With r2SCAN+rVV10, we obtain for a full inhibitor layer of (diethylamino)trimethylsilane (bound by SiMe3(NEt2) → C4H10N* + SiC3H9*) on Mo(110) (clean surface) (grafting density 1.3 molecules/nm², 1.54 nm² simulation cell) a mean length of the N-Mo bonds to the surface of 2.22 Å, a mean Bader charge of a molecule's largest adsorbed fragment of -0.61 e and a change in the cell's dipole moment from the uninhibited surface (positive if its positive end points outward) of 1.32 e Å.